Q: What does r2SCAN+rVV10 give for the AuSn(10-11)/Ti3B4(001) interface?
A: The work of separation is 2.98 J/m², the shortest nearest-neighbour distance across the interface is 2.52 Å and the Φ(AuSn) − Φ(Ti3B4) is 0.61 eV.